Calculations on a neutral tungsten-on-niobium antisite defect in Mo2Nb2W3 (No. 166) (pure-element reservoirs, 28-atom supercell) with rev-vdW-DF2 (remark: doubtful: it includes the strain energy of another functional's geometry) yield an E_f of 0.22 eV.